Calculated properties

- quartz (SiO₂) in P3₂21, Naᵢ, spin-1/2 center with charge 0 and roughly C1 symmetry: r2SCAN on HSE06 geometries (remark: this charge is never the stable one) net spin on all the Na atoms 0.00 electrons, net spin on all the O atoms 0.41 electrons, net spin on all the Si atoms 0.58 electrons